With PET-OMat-S (machine-learned potential), we obtain for rhombohedral Au2CuGaSc4 in R-3m, No. 166 a ΔHf of -0.6 eV atom⁻¹.
Calculations on a rhombohedral Rh2Ta3V3(10-10) slab in R32, No. 155 (4.0 Å film) with DFT-HSE06 yield a computed bandgap of 0.0 eV.
With DFT-r2SCAN, we obtain for tetragonal CoFeSb2Ti2 in I-42d, No. 122 (remark: doubtful: it includes the strain energy of another functional's geometry) a ΔHf of -0.5 eV atom⁻¹.
Calculations on the point defect V_Sn^0 in orthorhombic Ge4Si3Sn in Fmm2, No. 42 (32-atom cell) with DFT-HSE06 yield a computed energy gap between occupied and unoccupied states of 0.000 eV.